First-principles data

Task: estimate the PBEsol on r2SCAN+rVV10 geometries result for a free-standing (110) film of 8 cation layers cut from monoclinic (P21/c) Hf0.5Zr0.5O2 (Hf and Zr in alternate planes, with 1 H2O taken up on each face per 38 Å² cell) (remark: not checked against measurements; sensitive to the arrangement of H).
Answer: magnitude of the difference between its faces' vacuum levels 0.09 eV